DFT results

With r2SCAN, we obtain for rhombohedral Sn2Ge5Te7 (R-3m, rhombohedral) an a-axis lattice constant of 4.298 Å, a c of 73.96 Å, a ρ of 6.290 g/cm³ and an average nearest-neighbor distance of 3.022 Å.